We ran r2SCAN on TiCuBe4 [Cmmm, orthorhombic] and found that its ΔEf is -0.19 eV atom⁻¹.
We ran r2SCAN+rVV10 on ordered Rb0.5K0.5Br [R-3m, rhombohedral] and found that its ΔEf is -1.98 eV atom⁻¹.
We ran r2SCAN+rVV10 on Y(OH)F2·H2O [Pnma, orthorhombic] and found that its ΔEf is -2.54 eV atom⁻¹.
When Ac2Al2VO7Br [P4bm, tetragonal] is calculated with r2SCAN+U, the ΔEf is -3.19 eV atom⁻¹.
When LaOsSi3 [I4mm, tetragonal] is calculated with r2SCAN, the ΔEf is -0.67 eV atom⁻¹.
When RbLi2YF6 [P4/n, tetragonal] is calculated with PBE, the ΔEf is -3.27 eV atom⁻¹.
When Na3Co2AlO6 [P-3m1] is calculated with r2SCAN, the ΔEf is -1.99 eV atom⁻¹.
We ran r2SCAN on BaSrBiF [P2_1/c, monoclinic] (non-spin-polarized) and found that its ΔEf is -2.33 eV atom⁻¹.